compound  symmetry  case  functional  resistivity times mean free path, ρλ (along c) [10⁻¹⁶ Ω m²]
aluminum diboride  P6/mmm, no. 191  -  DFT (r2SCAN)  6.816
SrTaIr₂Al  I4̄m2, tetragonal  constrained to the SrHfIr₂Al lattice  DFT (r2SCAN)  19.95